Simulation summary

crystal & space group & system & theory & remark & result \\
\hline
Cd3Ga2Te2O12 (100) surface & I41/acd & - & DFT-r2SCAN & - & surface energy 0.90 J/m2 \\
YCoNi3B & P6/mmm & - & DFT-r2SCAN & - & volume 12.4 Å³/atom \\
BiNiSe (001) surface & Pmn21 & - & r²SCAN+rVV10 & - & surface energy 0.77 J/m2 \\
La2FePd6 & Fm-3m & - & DFT-r2SCAN & - & volume 19.0 Å³/atom \\
Ba5SrMg2Si4O16 & C2 & - & DFT-r2SCAN & - & electronic permittivity by r2SCAN 3.22 \\
MoPt2 & Immm & - & DFT-r2SCAN & - & mean energy of a set of vacancies 1.91 eV \\
TaMo7Ge4Si12 & P4/mmm & compare: mixture & LDA against the same mixture relaxed again & - & energy in LDA above the mixture of its competing phases 8 meV per atom \\
pyrope (Mg3Al2Si3O12) & - & (100) facet & DFT-r2SCAN & - & surface energy 1.79 J/m2 \\
Li10Sr5Ge4SiO20 & I-4 & - & DFT-r2SCAN & - & magnetic moment 0.00 μB/atom \\
CsBaMgF5 & P4/nmm & - & r²SCAN+rVV10 & - & volume 16.0 Å³/atom \\
GdFeO3-type SmTiO3 & - & - & DFT-r2SCAN & - & bulk modulus 192 GPa \\
Na2Sc24Sb6N21 & P-31m & face: (2 -1 7) & DFT-r2SCAN & - & share of the equilibrium shape on {2−17} 51 % \\
SrLaHf2N4 (01-15) surface & R-3m & - & DFT-r2SCAN & - & surface energy 1.16 J/m2 \\
Ba2RuH6 & Fm-3m & - & r²SCAN+rVV10 & - & formation energy -0.68 eV/atom \\
Mo2Ni3Ge & P63/mmc & - & DFT-r2SCAN & - & volume 12.4 Å³/atom \\
Mn2O3(SeO4) & P-3 & (0001) facet & HSE06, as a correction to r²SCAN+U+rVV10 & about 0.7 eV less on a face of like energy & ionisation energy by HSE06 9.61 eV; electron affinity by HSE06 at the most stable face 6.89 eV \\
PdPt3Sc4O14 & R-3m & - & DFT-r2SCAN & - & shear modulus 114 GPa; Young's modulus 293 GPa \\
RbAt & Pm-3m & - & r²SCAN+rVV10 & - & volume 44.9 Å³/atom \\
Li7Ga9S16 & P1 & - & r²SCAN+rVV10 & - & density 3.05 g/cm³; energy above competing phases 54 meV/atom; cohesive energy 3.83 eV/atom \\
FeNiBeSi & F-43m & - & DFT-r2SCAN & - & density 6.47 g/cm³; energy above competing phases 11 meV/atom; cohesive energy 4.83 eV/atom; states at Fermi level 0.32 per eV per atom \\
Ru7PtB16 & Imm2 & - & DFT-r2SCAN & - & bulk modulus 289 GPa \\
Ni11Fe2O14 (-114) surface & P-1 & - & r²SCAN+U & - & ionization potential 5.18 eV \\
BaZn2As2 & P-3m1 & - & DFT-r2SCAN & - & density 5.73 g/cm³; energy above competing phases 40 meV/atom \\
BaLa2Te4 (111) surface & I-42d & - & r²SCAN+rVV10 & - & surface energy 0.71 J/m2 \\